DFT results

HSE06 predicts that BaAg(SO4)2 (C2/m, no. 12) has a theoretical direct gap Eg^dir of 2.28 eV.

PBEsol gives YZr4C4N (I4/mmm) a bulk modulus B of 219 GPa.